Computed values

Q: What does DFT-r2SCAN give for K$_2$GeAs$_2$ (Ibam)?
A: The electronic permittivity by r2SCAN is 6.13.

Q: What does DFT-r2SCAN give for CaZn$_2$P$_2$ (P$\bar{3}$m1)?
A: The electronic permittivity by r2SCAN is 9.65.

Task: estimate the DFT-r2SCAN result for In$_2$HfCl$_6$ (P$\bar{3}$m1).
Answer: electronic permittivity by r2SCAN 4.07

Q: What does DFT-r2SCAN give for wurtzite MgTe?
A: The electronic permittivity by r2SCAN is 4.95.

Q: What does DFT-r2SCAN give for Cs2PbBi2Te5 (R3m)?
A: The electronic permittivity by r2SCAN is 11.21.

Task: estimate the DFT-r2SCAN result for Ba$_3$SrN$_2$F$_2$ (Cm).
Answer: electronic permittivity by r2SCAN 4.86

Task: estimate the DFT-r2SCAN result for CaThNb$_2$O$_8$ (C2).
Answer: electronic permittivity by r2SCAN 4.45

Task: estimate the DFT-r2SCAN result for Cs$_2$MgSiO$_4$ (Cmc2$_1$).
Answer: electronic permittivity by r2SCAN 2.73

Q: What does DFT-r2SCAN give for La$_2$OSeF$_2$ (R$\bar{3}$m)?
A: The electronic permittivity by r2SCAN is 4.56.

Task: estimate the DFT-r2SCAN result for monoclinic Cd$_3$TeO$_6$.
Answer: electronic permittivity by r2SCAN 4.47

Task: estimate the DFT-r2SCAN result for NaGeIO$_6$ (P312).
Answer: electronic permittivity by r2SCAN 3.11

Task: estimate the DFT-r2SCAN result for Cs$_2$SiSbP (P$\bar{1}$).
Answer: electronic permittivity by r2SCAN 6.06